Simulation summary

Within B2GP-PLYP-D3(BJ)//ωB97X-D3(BJ), the gas-phase dissociative electron attachment e⁻ + ZrCl4(NCMe) → ZrCl3(NCMe) + Cl⁻ (NCMe: acetonitrile) (remark: not checked against measurements) is found to have a minimum energy thermochemically required for the reaction at 0 K of 1.05 eV.

an added oxygen atom in amorphous W64B20N16 (in one simulation cell, at the highest saddle point of the most favorable long-range diffusion path, 1.97, 2.03 and 2.18 Å from neighboring W atoms) was studied in r²SCAN (remark: a learned potential made the glass), where its AIM charge of O equals -1.16 e, its approx. partial volume V_O equals 8.5 Å³ and its greatest distance moved by a host atom (one of the tungsten atoms) equals 0.60 angstrom.

Interstitial Br in TiAl3 (I4/mmm) (Br takes a site of Al and pushes that atom out, under 1 bar of Br2, if no compound forms) was studied in r2SCAN+rVV10 on rescaled r2SCAN geometries (remark: not checked against measurements), where its common logarithm of the equilibrium Br-to-host atom ratio in solid solution at 100 °C equals -65.2, its common logarithm of the equilibrium Br-to-host atom ratio in solid solution at 400 °C equals -38.0 and its common logarithm of the equilibrium Br-to-host atom ratio in solid solution at 800 °C equals -25.3.

Within PBEsol ΔSCF on r2SCAN+rVV10 geometries, a C atom (in C12H30N3Ti; bonded to 2 H, N and C; one of 6 alike) of the adsorbed product of the step O-H* + Ti(NEt2)4 → O-Ti(NEt2)3* + HNEt2 on anatase TiO2(001) hydroxylated to 4.7 terminal OH groups/nm² (adsorption density 0.78 nm⁻²) (remark: its lab check passed, but had no case like this; the real surface's full reconstruction is left out; the product may have lower forms) is found to have a C 1s BE (vs. E_vac of the adsorbate-free surface, one-point calibration to experiment) of 290.65 eV.